With GGA-PBEsol, we obtain for ordered Ga0.8Al0.2P0.4As0.6 in Imm2 (+2.4% biaxial strain in the (010) plane) a me* of 0.06 m₀.
With GGA-PBEsol, we obtain for Al2Si2O7 in P21/c a me* of 0.42 m₀.
Calculations on In2S3 in R-3c (+3.6% shear strain between [11-20] and [1-100]) with r²SCAN yield a me* of 0.10 m₀.
Calculations on Ca2AlTaO6 in Fm-3m with HSE06 yield a me* of 0.75 m₀.
Calculations on Ruddlesden-Popper Sr2SnO4 in I4/mmm (at 3 GPa) with vdW-DF-cx yield a me* of 0.35 m₀.
Calculations on Sr3Bi2O4Te2 in R-3m with rVV10 yield a me* of 0.48 m₀.
With WC, we obtain for Cs2TlCl5 in I4mm (+1.5% uniaxial strain along [110], other dimensions held) a me* of 0.75 m₀.
With LDA, we obtain for C6H4BCl3N2Se in C2/m a me* of 2.92 m₀.
Calculations on HfSn2S5Se in Cm (at 1 GPa) with r2SCAN+rVV10 yield a me* of 0.88 m₀.
With r2SCAN+SOC, we obtain for CaPb2S3 in P-3m1 a me* of 0.22 m₀.
With revTPSS, we obtain for MoWN4 in P-6m2 a me* of 0.64 m₀.
With GGA-PBEsol, we obtain for α-cristobalite SiO2 a me* of 0.54 m₀. In the lab, SiO2 (amorphous) shows an electron mass of 0.5 m_e (film, tunnelling effective mass, thermally grown thin oxide, Fowler-Nordheim tunnelling).
Calculations on LuBiC3N6 in R3 (+2% biaxial strain in the (0001) plane) with r²SCAN yield a me* of 1.32 m₀.
Calculations on AlBiSiS in P3m1 with mBEEF yield a me* of 0.23 m₀.
Calculations on Ruddlesden-Popper Ba2SnO4 in I4/mmm (at 3 GPa) with mBJ yield a me* of 0.47 m₀.
Calculations on S2As2O9 in P21/c (at 0.5 GPa) with r2SCAN+D3(BJ) (remark: doubtful: the result may have an error that comes from the set-up or the analysis) yield a me* of 1.69 m₀.
With r2SCAN+rVV10, we obtain for C6H18SSi2 in C2/c (at 6 GPa) a me* of 0.62 m₀.
Calculations on Pb3As2O8 in C2/m (on the lattice of Pb3P2O8) with r2SCAN+rVV10 (remark: doubtful) yield a me* of 0.59 m₀.
With mBJ, we obtain for high-temperature hexagonal BaAl2O4 (+2.4% biaxial strain in the (0001) plane) a me* of 0.51 m₀.
Calculations on B2Al4P3Sb3 in P-4m2 with HSE06 yield a me* of 0.24 m₀.
With HSE06, we obtain for Mg5ZnSe3Te3 in P3m1 (-1.5% biaxial strain in the (11-20) plane) a me* of 0.20 m₀.
With GGA-PBEsol, we obtain for Tl2ZnF4 in I4/mmm a me* of 0.46 m₀.
Calculations on Rb2KAg3Sb2 in R-3m with mBJ yield a me* of 0.40 m₀.
Calculations on AlGa2N3 in Cmc21 (-1.5% uniaxial strain along [001]) with GGA-PBEsol yield a me* of 0.23 m₀.